DFT results

Calculations on a neutral N interstitial in MnIr$_{2}$Co in #123 (supercell size: 32 atoms) with r²SCAN+rVV10 (remark: doubtful) yield a near-Fermi-level density of states (DOS, window half-width ≈ 0.4 eV) of 0.885 states/eV per atom, a spin polarization near E$_{F}$ of 12.20 %, a total spin moment m$_{s}$ of the cell of 33.38 μ_B and a largest atomic spin magnetic moment of 3.353 μ_B.

With HSE, we obtain for Zr$_{3}$V$_{2}$C$_{5}$ in #166 (remark: doubtful: the cell's symmetry or starting geometry may have kept it from a lower structure) a near-Fermi-level density of states (DOS, window half-width ≈ 0.4 eV) of 0.240 states/eV per atom.

Calculations on Ta$_{2}$PdS$_{6}$ in #12 with r²SCAN+D3(BJ) yield a near-Fermi-level density of states (DOS, window half-width ≈ 0.4 eV) of 0.102 states/eV per atom.

Calculations on a neutral Te interstitial in Pd2SbTe3 in P-3 (36-atom cell) with HSE yield a near-Fermi-level density of states (DOS, window half-width ≈ 0.4 eV) of 0.445 states/eV per atom.

With r²SCAN, we obtain for Mg$_{4}$AuSn in #166 a near-Fermi-level density of states (DOS, window half-width ≈ 0.4 eV) of 0.359 states/eV per atom.

Calculations on Cu substituting for Pd in PdTe2 in P-3m1 (1 in 9) with HSE yield a near-Fermi-level density of states (DOS, window half-width ≈ 0.4 eV) of 0.385 states/eV per atom.

Calculations on a neutral vanadium vacancy (12-fold site) in V$_{5}$Cr in #194 (supercell size: 36 atoms) with HSE12s yield a near-Fermi-level density of states (DOS, window half-width ≈ 0.4 eV) of 0.521 states/eV per atom.

With GGA-PBEsol, we obtain for neutral Ba on the Cu site in Ba$_{2}$CuO$_{2}$F$_{2}$ in #139 (supercell size: 35 atoms) a near-Fermi-level density of states (DOS, window half-width ≈ 0.4 eV) of 0.089 states/eV per atom.

With r²SCAN+SOC, we obtain for Ti$_{5}$Ru$_{6}$Sb in #71 (remark: doubtful: the average over energy may be far from the value at the Fermi level itself, and can even change the other way) a near-Fermi-level density of states (DOS, window half-width ≈ 0.4 eV) of 0.599 states/eV per atom.

With HISS, we obtain for Ti4NiGe3 in I4/mcm a near-Fermi-level density of states (DOS, window half-width ≈ 0.4 eV) of 0.374 states/eV per atom, a spin polarization near E$_{F}$ of 1.36 % and a largest atomic spin magnetic moment of 0.835 μ_B.

Calculations on a Pb substitutional on Ru (site 1 of 2) in Ru$_{2}$Si in #62 (12.5% Pb doping) with HSE yield a near-Fermi-level density of states (DOS, window half-width ≈ 0.4 eV) of 0.348 states/eV per atom.

With GGA-PBEsol, we obtain for a Cd substitutional on Ag in ScPd$_{2}$Ag in #123 (substituted fraction x = 1/8) a near-Fermi-level density of states (DOS, window half-width ≈ 0.4 eV) of 0.620 states/eV per atom.

With r²SCAN, we obtain for a neutral Ni vacancy (12-fold site) in TiNi3Si4 in Pmc21 (32-atom cell) a near-Fermi-level density of states (DOS, window half-width ≈ 0.4 eV) of 0.408 states/eV per atom.

With BLYP, we obtain for SnCd$_{4}$SeTe$_{4}$ in #69 a near-Fermi-level density of states (DOS, window half-width ≈ 0.4 eV) of 0.297 states/eV per atom.

With GAM, we obtain for W$_{2}$Ir$_{9}$Pt in #123 a near-Fermi-level density of states (DOS, window half-width ≈ 0.4 eV) of 0.708 states/eV per atom.

Calculations on a Si substitutional on C (next to 2 W) in YWC$_{2}$ in #62 (substituted fraction x = 1/16) with BEEF-vdW yield a near-Fermi-level density of states (DOS, window half-width ≈ 0.4 eV) of 0.327 states/eV per atom.

Calculations on Mg$_{2}$Ni$_{10}$AsP$_{3}$ in #5 with HSE yield a near-Fermi-level density of states (DOS, window half-width ≈ 0.4 eV) of 0.371 states/eV per atom and an energy relative to the composition-weighted average of MgNi$_{5}$P$_{2}$ and MgNi$_{5}$As$_{2}$ in their Immm forms of 3.132 meV per atom.

With r²SCAN+SOC, we obtain for Zr substituting for Ta (site 2 of 4) in Ta4V5WC5 in P3m1 (8.33% Zr) a near-Fermi-level density of states (DOS, window half-width ≈ 0.4 eV) of 0.439 states/eV per atom.

With HSE12s, we obtain for Sc$_{3}$SiTe$_{2}$ in #12 a near-Fermi-level density of states (DOS, window half-width ≈ 0.4 eV) of 0.329 states/eV per atom.

With AM05, we obtain for Pt$_{4}$Ni$_{3}$Cu$_{9}$ in #38 a near-Fermi-level density of states (DOS, window half-width ≈ 0.4 eV) of 0.966 states/eV per atom, a spin polarization near E$_{F}$ of -19.62 % and a largest atomic spin magnetic moment of 0.457 μ_B.

With r²SCAN, we obtain for Mn substituting for Pd (4-fold site) in Pd6Ge2S in P-62m (5.56% Mn) a near-Fermi-level density of states (DOS, window half-width ≈ 0.4 eV) of 0.355 states/eV per atom, a spin polarization near E$_{F}$ of -2.61 %, a total spin moment m$_{s}$ of the cell of 1.868 μ_B and a largest atomic spin magnetic moment of 2.733 μ_B.

Calculations on neutral Ru on the Y site in YRuPO in #129 (supercell size: 32 atoms) with GGA-PBEsol (remark: doubtful: the average over energy may be far from the value at the Fermi level itself, and can even change the other way) yield a near-Fermi-level density of states (DOS, window half-width ≈ 0.4 eV) of 0.353 states/eV per atom.

Calculations on Au substituting for Zn in BaZnGe3 in I4mm (1 in 5) with BEEF-vdW yield a near-Fermi-level density of states (DOS, window half-width ≈ 0.4 eV) of 0.323 states/eV per atom.

Calculations on a neutral Ag vacancy (site 1 of 2) in Ba5Ag2Sn in Fmmm (32-atom cell) with GGA-PBEsol yield a near-Fermi-level density of states (DOS, window half-width ≈ 0.4 eV) of 0.998 states/eV per atom.